First-principles data

We ran DFT (PBEsol) on PdCo4 (space group C2/m) and found that its Pd–neighbour distance averaged over the 12 closest atoms is 2.567 Å.
When CoPdNi2 (space group P2/m) is calculated with DFT (PBEsol), the Pd–neighbour distance averaged over the 12 closest atoms is 2.540 Å.